DFT results

Calculations on the (010) SrRhZn surface (Pnma, No. 62) (9.0 Å film) with r²SCAN+D3(BJ)-ATM yield a density of states within about 0.2 eV of the Fermi level of 0.393 states/eV per atom. With HSE06, we obtain for the (100) surface of GeSiCSn (Pmm2) (16.2 Å film) a density of states within about 0.2 eV of the Fermi level of 0.098 states/eV per atom. Calculations on the (110) Ta₂NbRu surface (Fm3̄m, No. 225) (13.5 Å film) with r2SCAN yield a density of states within about 0.2 eV of the Fermi level of 0.733 states/eV per atom. Calculations on MnRh₅Cu₂ (I4/mmm, No. 139) with PBEsol yield a density of states within about 0.2 eV of the Fermi level of 0.982 states/eV per atom, a spin polarisation near the Fermi level of 24.12 %, a shear modulus (Hill average) of 120.3 GPa, a Young's modulus (Hill average) of 308.1 GPa, an elastic constant C11 of 369.5 GPa and an elastic constant C12 of 168.9 GPa. With vdW-DF2, we obtain for In₃AlN₃P (P3m1, No. 156) a density of states within about 0.2 eV of the Fermi level of 0.099 states/eV per atom. With r2SCAN, we obtain for the (110) surface of Pd5Sn (Cmme) (6.8 Å film) a density of states within about 0.2 eV of the Fermi level of 0.863 states/eV per atom. With LDA, we obtain for the (101̄0) Sc₂GeSe surface (R3̄m, No. 166) (4.4 Å film) a density of states within about 0.2 eV of the Fermi level of 0.752 states/eV per atom. With r2SCAN, we obtain for the (010) YPdGa₂ surface (Cmcm, No. 63) (10.0 Å film) a density of states within about 0.2 eV of the Fermi level of 0.452 states/eV per atom.